* orthorhombic WV₆Ge (space group Amm2, #38): hybrid DFT (HSE06) density of electronic states g(E) within roughly 0.4 eV on either side of the Fermi level 0.765 states/eV per atom
* tetragonal YLiS₂ (space group I4₁/amd, #141), (110)-oriented surface, 9.5 Å thick: DFT-PBEsol electron affinity χ 3.18 eV
* triclinic Ta₂PTe₇I₂ (space group P1, #1), two widely spaced dopants: r2SCAN+D3(BJ) pair interaction energy (negative = attractive) -0.486 eV
* TaW2Mo (space group P4mm), (110) surface, 6.7 Å film: WC (remark: doubtful: it includes the strain energy of another functional's geometry) E_surf 3.46 J/m^2